DFT results

* Ge(110), with one H on each top Ge atom, etch step (*Ge)(*GeH)2Ge(OH) + H2O(g) + H2O(g) → (*Ge)(*GeH)Ge(OH)2 + *GeH2 + H2O(g) (H2O breaking the Ge-Ge chain bond, with a second H2O as the proton's relay), 1.36 nm² cell: r²SCAN+rVV10 (remark: its k-points omit Γ, so the gap may be too wide) slab LUMO energy vs. vacuum after reaction, with any gas-phase product removed -3.00 eV
* bare (010)-oriented β-Ga₂O₃ surface, Cl atom (in Cl4Si2; bonded to Si; one of 4 alike) of reacted Si2Cl6 (split into Cl4Si2 (on O) and 2 × Cl (on Ga)), adsorbed at an areal density of 0.73/nm²: r²SCAN+rVV10 (remark: the surface is metastable, as it has a lower form; other products may be lower) d(Cl–Si) 2.04 angstrom, Δz above the uppermost heavy atom of the adsorbate-free surface 4.1 angstrom
* MFM capacitor at V = 0 (film: Pca21 Hf₀.₅Zr₀.₅O₂ (001), both electrodes: TaN (111) with Ta termination), 8 cation planes thick, ordered alloy, rock-salt TaN strained to fit the film, abrupt single-domain model, polarization counted from cubic fluorite, with 1/2 O removed and 1/2 F added for each outermost cation at its top interface, polarized toward the top interface: TASK on r²SCAN+rVV10 geometries (remark: the same calculation in HSE06 missed its lab check; an electrode reconstructed) conduction-band offset from the electrode Fermi level (P away from the interface) 1.10 eV, Schottky barrier for electrons ΦBn (P toward the contact) 1.92 eV, EF − EV at the interface that the polarisation points away from 4.25 eV, hole barrier height for polarization directed toward the interface 3.43 eV
* reaction Rh(CH2CHCHCH2)(Cp)* + O* → Rh(CH2CHCHCH2)* + cyclo[CH(O)CHCHCHCH]* on Rh(111): harmonic transition-state theory on RPBE//rev-vdW-DF2 (remark: an adsorbate's ring lies on the surface, and has nearly left its metal; a lower path, on which other bonds change too, may exist; only an estimate, as no saddle converged) base-10 logarithm of the per-site forward rate constant in s⁻¹ at 200 °C and unit coverages -4.4, base-10 logarithm of the per-site forward rate constant in s⁻¹ at 300 °C and unit coverages -1.5, base-10 logarithm of the per-site forward rate constant in s⁻¹ at 400 °C and unit coverages 0.6